According to DFT-PBEsol, interstitial N at the (101)[010] symmetric tilt grain boundary in θ-CuAl2 (one solute atom per 0.92 nm²) (remark: not checked against measurements; a lower structure of the clean boundary exists) has a Rice-Wang strengthening energy per solute atom (positive = strengthening, negative = embrittling), solute in its most stable site on either fracture surface of 0.51 eV.
According to B2GP-PLYP-D3(BJ)//ωB97X-D3(BJ), the gas-phase dissociation TiCpCl → TiCl + Cp (remark: not checked against measurements) has a bond dissociation energy (BDE) at 0 K of 4.71 eV.
At the harmonic transition-state theory on optB88-vdW//rev-vdW-DF2 level, the reaction CHNH* → CNH* + H* on Mo/N-terminated β-Mo2N(001) (remark: the same calculation in rev-vdW-DF2 missed its lab check on barriers) shows a log10(k_f/s⁻¹) at 200 °C of 7.4, a log10(k_f/s⁻¹) at 300 °C of 8.4 and a log10(k_f/s⁻¹) at 400 °C of 9.2.
At the DD-r2SCAN level, a Va_{N}-O_{N} pair in beta-Si₃N₄ (most stable geometry for each charge state) (remark: not checked against measurements) shows a lowest eigenvalue of the elastic dipole tensor in charge state 0 (positive for lattice expansion) of -12.2 eV, a middle principal value of the elastic dipole tensor P_ij at q = 0 (positive = expands the crystal) of -7.9 eV and a largest principal value of the elastic dipole tensor in charge state 0 (positive for lattice expansion) of 16.7 eV.